| Crystal | Symmetry | System | Method | Remark | Result |
|---|---|---|---|---|---|
| FeSi4As4 | P1 | - | DFT (r2SCAN) | signs depend on the cell's orientation | Pockels coefficient (r53) -0.43 pm/V; Pockels coefficient (r12) 0.33 pm/V; Pockels coefficient (r32) 0.27 pm/V; Pockels coefficient (r62) -0.24 pm/V; Pockels coefficient (r11) 0.21 pm/V; Pockels coefficient (r31) -0.20 pm/V |
| BWO (Bi2WO6) | Pca21 | - | DFT (r2SCAN) | signs depend on the cell's orientation | piezoelectric strain coefficient (d15) -83.7 pC/N; piezoelectric strain coefficient (d24) 4.1 pC/N; piezoelectric strain coefficient (d31) -18.8 pC/N; piezoelectric strain coefficient (d32) 3.0 pC/N; piezoelectric strain coefficient (d33) -30.4 pC/N |
| half-Heusler HoNiBi | - | at 300 K | DFT (r2SCAN) | - | lattice thermal conductivity 11 W/(m K); isotopically pure lattice thermal conductivity 11 W/(m K); lattice thermal conductivity in 100 nm grains 7.3 W/(m K); lattice thermal diffusivity 6.2 mm²/s; isochoric heat capacity 1.83 MJ/(m³ K); heat capacity weighted anharmonic linewidth percent of frequency 0.74 |
| Mg7FeSi4O16 | P-1 | - | r2SCAN+U and HSE06 | - | highest polar longitudinal frequency 1068 cm-1 |
| KLaPdO3 | C2/m | free carriers (electrons) | r2SCAN+SOC | The undoped crystal's own electrons and holes change the coefficient by 10 μV/K or more up to 10¹⁸ per cm³ at 600 K and up to 10¹⁹ at 900 K, and the second set's often at heavier doping and lower temperature too. Those values hang on the gap, and on giving electrons and holes the same relaxation time. r2SCAN usually makes a gap too narrow. HSE06 gives these bands a gap of 2.19 eV | Seebeck coefficient at 300 K (doping 1e+18 per cm³) -569 μV/K; Seebeck coefficient at 300 K (doping 1e+19 per cm³) -372 μV/K; Seebeck coefficient at 300 K (doping 1e+20 per cm³) -179 μV/K; Seebeck coefficient at 300 K (doping 1e+21 per cm³) -49 μV/K |
| FeGe(BO3)2 | P-1 | - | r2SCAN+U and HSE06 | - | electronic permittivity 3.38; ionic permittivity 5.30; refractive index 1.84; birefringence 0.110; reflectance below the gap 0.087; electronic polarisability 9.46 Å³ per formula unit |
| CsLiHgS2 | Cmme | - | r2SCAN+rVV10 | - | rms displacement along one axis at 0 K (Cs) 0.051 Å; rms displacement along one axis at 0 K (Li) 0.093 Å; rms displacement along one axis at 0 K (Hg) 0.041 Å; rms displacement along one axis at 0 K (S) 0.061 Å |
| L21 Co2MnSn | - | at 600 K | DFT (r2SCAN) | - | median free path (heat carriers) 12 nm; median speed (heat carriers) 2.5 km/s; median lifetime (heat carriers) 4.6 ps |
| titanium pyroarsenate (TiAs2O7) | C2/c | at 600 K | DFT (r2SCAN) | - | lattice thermal conductivity within one 100 nm grain (a) 3.0 W/(m K); lattice thermal conductivity within one 100 nm grain (b) 2.5 W/(m K); lattice thermal conductivity within one 100 nm grain (c) 3.1 W/(m K) |
| C4H6FKN2O6S | P-1 | - | r2SCAN+rVV10 | without LO-TO splitting | highest zone-center phonon 3621 cm-1 |
| CaMnSn | P4/nmm | at 300 K | DFT (r2SCAN) | - | lattice thermal conductivity within one 100 nm grain (a) 3.3 W/(m K); lattice thermal conductivity within one 100 nm grain (b) 3.3 W/(m K); lattice thermal conductivity within one 100 nm grain (c) 2.0 W/(m K) |
| ErAgW2O8 | C2/m | at 300 K | DFT (r2SCAN) | - | cubic forces at classical thermal displacements percent of harmonic 14; four phonon percent of heat carrying phonons scattering 13; tunnelling percent of conductivity 23 |